non-crystalline In-Sn-Zn oxide with In, Sn and Zn in a 1:1:1 molar ratio; r2SCAN (remark: a learned potential made the glass; not checked against measurements); percentage of Zn atoms with coordination number 3 3 %; percentage of Zn atoms with coordination number 4 61 %; percentage of Zn atoms with coordination number 5 33 %; percentage of Zn atoms with coordination number 6 2 %